Cs2Mg2(SO4)3 (P213); DFT-r2SCAN; r2SCAN high-frequency relative permittivity 2.55